First-principles data

| crystal | symmetry | system | functional | formation energy [eV/atom] |
|---|---|---|---|---|
| intermetallic Sc₂Nb₂AuAg | P1̄, No. 2 | P-1 order | PBE | -0.12 |
| GeInSbSe₄ | I4̄m2, No. 119 | - | PET-OMat-S (machine-learned potential) | -0.23 |